Computed values

We ran HSE06 (partly with r²SCAN force constants) + T-matrix and Boltzmann transport on the point defect C_N in 2H-AlN (charge state -1, free-carrier scattering neglected, defect concentration 1 × 10²⁰ cm⁻³, directionally averaged) (remark: the same calculation in r2SCAN missed its lab check on dopants that give free carriers; the defect's scattering is probably a little low; the change in the bonds probably reaches beyond the atoms calculated) and found that its lattice thermal conductivity at 300 K (free paths limited by boundaries to 20 nm) is 34.9 W/(m K), its lattice thermal conductivity at 300 K (free paths limited by boundaries to 100 nm) is 92.2 W/(m K) and its lattice thermal conductivity at 300 K (free paths limited by boundaries to 1000 nm) is 194 W/(m K).
When the aqueous-phase reaction between H₂O and Sn(OH)₃(NHSn(OH)₃) producing Sn(OH)₃(NH₂) and Sn(OH)₄ (un-ionized molecules at 1 M in pure water, without explicit solvation) is calculated with LC-ωPBE-D3(BJ)/SMD//B3LYP-D4 (remark: checked against only a few measurements), the Gibbs energy of reaction at 25 °C is -15.5 kJ/mol.